DFT results

DFT (r2SCAN) run on C (Fd-3m), Sr on C's site, charge -1, 1 unpaired electron (remark: its structure depends on the supercell's size) finished: Sr–C distance to the 2 nearest C neighbors = 1.98 Å, stretching force constant between strontium and each of its 2 nearest carbon atoms = 24.2 eV/Å², 3rd to 4th shortest Sr–C interatomic distance = 2.08 Å, spring constant for stretching between strontium and the 3rd to 4th closest carbon atoms = 22.2 eV/Å²